Computed values

Formula; Symmetry; Case; Theory; Remark; Result
wurtzite BeO; P6₃mc; Zn interstitial migration, path: the lowest for long-range travel within one plane, charge 0; DFT-r2SCAN; "a rival form or path lies close; not checked against measurements"; "migration energy Em at ΔV/V0 = -1.5% (hydrostatic) 1.379 eV; migration energy Em at ΔV/V0 = +1.5% (hydrostatic) 1.303 eV; diffusion barrier at +2% equibiaxial strain in the (001) plane 1.420 eV; Em under [100] uniaxial stress at -1% strain (most favourable orientation) 1.325 eV; Em under [100] uniaxial stress at +1% strain (most favourable orientation) 1.350 eV"
zinc-blende InP; F-43m; Sb migration by the interstitial mechanism, path: the lowest for long-range travel, charge +1; DFT-r2SCAN; "a rival form or path lies close; this method missed its lab check"; "migration energy Em at ΔV/V0 = -1.5% (hydrostatic) 1.035 eV; migration energy Em at ΔV/V0 = +1.5% (hydrostatic) 1.071 eV; Em at -2% biaxial (001) in-plane strain, most favourable orientation 1.205 eV; Em at +2% biaxial (001) in-plane strain, most favourable orientation 1.155 eV; Em under [110] uniaxial stress at -1% strain (most favourable orientation) 1.079 eV; Em under [110] uniaxial stress at +1% strain (most favourable orientation) 1.054 eV"